Au3CuSn4 (C2/m), (100) facet, film thickness 10.8 Å; PET-OMAD-S (machine-learned potential); surface energy 0.95 J/m2
ordered In0.25Ga0.75Se (Cm), two-dimensional crystal, 1-layer; PBE+D3(BJ); mean distance to the nearest neighbour 2.493 Å; height between the outermost atoms 5.105 Å; lattice constant a 3.831 Å; lattice constant b 6.643 Å